Computed values

HfHCl₃ (Ima2); r²SCAN+rVV10; first-neighbor distance r(Hf–H): 1.89 Å; first-neighbor distance r(Hf–Cl): 2.33 Å
B1 PbSe; r2SCAN; dE_g/dT due to thermal expansion at 300 K: 0.21 meV/K; lattice expansion contribution to the zero-point renormalization of the band gap: 13 meV; thermal expansion contribution to the band gap renormalization at 300 K (including zero-point expansion): 71 meV
Hf₃Si₂ (P4/mbm); r2SCAN; pressure coefficient of the highest-frequency mode: 4.7 cm-1/GPa; mode Grüneisen parameter γ(ω_max): 1.68; lowest mode gamma of vibrations at 50 cm-1 or higher: 0.8; incompressibility: 148 GPa
CoMn₂Ge (Imm2), Co 2p photoelectron line, reference: CoTe2, in space group 164; r2SCAN; core-level binding energy referenced to the Fermi level: 778.28 eV; binding energy shift ΔE_B: 0.22 eV; initial-state contribution to the core-level shift: 0.88 eV; final-state contribution to the core-level shift: -0.66 eV
CuGaI4 (I-4); r²SCAN+rVV10 and r²SCAN; maximum longitudinal piezoelectric coefficient e_33*: 0.05 C/m2; largest longitudinal piezoelectric modulus d: 2.0 pC/N; highest piezoelectric d constant for shear deformation: 7.0 pC/N; absolute hydrostatic piezoelectric constant d_h: 0.0 pC/N; longitudinal piezoelectric g constant maximised over direction: 35.9 mV m/N; largest electromechanical coupling k_t²: 0.1 %
Mn3B7O13I (F-43c); r²SCAN+U; manganese phonon band centre: 175 1/cm; boron phonon band centre: 836 1/cm; oxygen phonon band centre: 596 1/cm; iodine phonon band centre: 89 1/cm
VTaO₅ (Pnma), V 2p3/2 photoelectron line; HSE06; E_B measured from E_VBM: 514.33 eV
2H-MoTe₂, electron carriers; r²SCAN with spin–orbit coupling (remark: The undoped crystal's own electrons and holes change the coefficient by 10 μV/K or more up to 10¹⁹ per cm³ at 900 K, and the second set's often at heavier doping and lower temperature too. Those values hang on the gap, and on giving electrons and holes the same relaxation time. r2SCAN usually makes a gap too narrow. HSE06 gives these bands a gap of 1.15 eV); largest ratio of power factor to scattering time at 300 K: 26 ×10¹⁰ W/(m K² s); largest ratio of power factor to scattering time at 600 K: 60 ×10¹⁰ W/(m K² s); largest ratio of power factor to scattering time at 900 K: 80 ×10¹⁰ W/(m K² s)
NbBiO₄ (Cmc2₁), electron carriers; HSE06 with spin–orbit coupling; S (900 K, doping 1e+18 cm⁻³): -645 μV K⁻¹; S (900 K, doping 1e+19 cm⁻³): -447 μV K⁻¹; S (900 K, doping 1e+20 cm⁻³): -256 μV K⁻¹; S (900 K, doping 1e+21 cm⁻³): -113 μV K⁻¹
TiSc₂CaO₆ (R3), holes; HSE06 with spin–orbit coupling; S (900 K, doping 1e+18 cm⁻³): 865 μV K⁻¹; S (900 K, doping 1e+19 cm⁻³): 666 μV K⁻¹; S (900 K, doping 1e+20 cm⁻³): 468 μV K⁻¹; S (900 K, doping 1e+21 cm⁻³): 272 μV K⁻¹
SrHfAs₂O₈ (C2/m); r2SCAN (remark: has imaginary modes); phonon ω_min (imaginary modes negative): -54 1/cm; upper limit of the phonon spectrum: 972 1/cm; maximum ω_LO(Γ): 956 1/cm
NiK₂P₂ (Cmcm), at 300 K; r2SCAN; κ_L: 1.6 W m⁻¹ K⁻¹; k_L (no isotope scattering): 1.6 W m⁻¹ K⁻¹; lattice thermal conductivity κ_L for 100 nm grains: 1.3 W m⁻¹ K⁻¹; lattice thermal diffusivity (D_lat): 1.0 mm²/s; constant-volume volumetric heat capacity ρc_v: 1.57 MJ/(m³ K); heat-capacity-weighted anharmonic phonon linewidth as a percentage of frequency: 2.8
Y6SeO12 (R-3), at 300 K; r2SCAN; lattice thermal conductivity κ_L in the a direction: 5.3 W m⁻¹ K⁻¹; κ_L along b: 5.3 W m⁻¹ K⁻¹; lattice thermal conductivity along the c axis: 6.8 W m⁻¹ K⁻¹
AlLaSe₂ (Pm), at 600 K; r2SCAN; frequency at which the normalised accumulated lattice thermal conductivity for 100 nm crystallites reaches 50%: 70 1/cm; frequency at which the normalised accumulated lattice thermal conductivity for 100 nm crystallites reaches 90%: 124 1/cm
Cu₂BiLaO₂S₂ (P4mm); r2SCAN; C11: 172 GPa; C12: 56.5 GPa; C13: 61.1 GPa; C33: 111 GPa; C44: 26.4 GPa; C66: 44.7 GPa
defect chalcopyrite Al₂ZnSe₄, electron carriers; HSE06 with spin–orbit coupling; S (300 K, doping 1e+18 cm⁻³): -298 μV K⁻¹; S (300 K, doping 1e+19 cm⁻³): -125 μV K⁻¹; S (300 K, doping 1e+20 cm⁻³): -36 μV K⁻¹
Sc₄SeS₅ (C2/m); r2SCAN; mean longitudinal optical phonon energy: 44 meV
WO(P2O7) (Pnma), holes; r²SCAN with spin–orbit coupling (remark: The holes are so heavy that they may hop rather than move in bands, which the calculation assumes); S (900 K, doping 1e+18 cm⁻³): 796 μV K⁻¹; S (900 K, doping 1e+19 cm⁻³): 598 μV K⁻¹; S (900 K, doping 1e+20 cm⁻³): 400 μV K⁻¹; S (900 K, doping 1e+21 cm⁻³): 201 μV K⁻¹
Ti₅Sc₃N₈ (R3̄m); r2SCAN; root-mean-square displacement of Sc along one axis at 298 K: 0.053 Å; root-mean-square displacement of Ti along one axis at 298 K: 0.059 Å; root-mean-square displacement of N along one axis at 298 K: 0.058 Å
Ga₂AgAsSe₂ (I4̄m2); HSE06 with spin–orbit coupling; intrinsic Seebeck coefficient at 600 K with DOS scattering: -713 μV K⁻¹; intrinsic Seebeck coefficient at 900 K with DOS scattering: -468 μV K⁻¹
V₅Rb₃O₁₄ (P31m); r2SCAN (remark: signs depend on the cell's orientation); piezoelectric charge constant (d11): 2.4 pC/N; piezoelectric charge constant (d15): 24.8 pC/N; piezoelectric charge constant (d31): -0.9 pC/N; piezoelectric charge constant (d33): 13.9 pC/N
Sn₂K₂S₅ (C2/c); r²SCAN with spin–orbit coupling; undoped Seebeck coefficient along the best-conducting direction at 900 K: -667 μV K⁻¹; undoped Seebeck coefficient along the second-best conducting direction at 900 K: -686 μV K⁻¹; undoped Seebeck coefficient along the third-best conducting direction at 900 K: -678 μV K⁻¹
ZnGeAsP (I2₁2₁2₁); r2SCAN; orientationally averaged static dielectric constant ε(0): 13.4; mean energy ⟨ħω⟩ of the polar phonon modes: 39 meV; ⟨ħω_ph⟩: 26 meV
chalcopyrite ZnGeN₂; r2SCAN; S11 + S12 at 0 K: 4.23 1/TPa; elastic compliance constant s13 at T = 0 K: -2.38 1/TPa; elastic compliance constant s33 at T = 0 K: 6.52 1/TPa